| compound | space group | functional | result |
|---|---|---|---|
| Y2CrZnC | P4/mmm, no. 123 | r²SCAN+SOC | MAE per unit volume -0.28 MJ/m³; magnetocrystalline anisotropy energy -0.17 meV per magnetic atom; total spin magnetisation (μ₀M_spin) 0.29 T |
| Ca2LuRuO6 | P21/c | r²SCAN+SOC | MAE per unit volume 0.085 MJ/m³; magnetocrystalline anisotropy energy 0.066 meV per magnetic atom |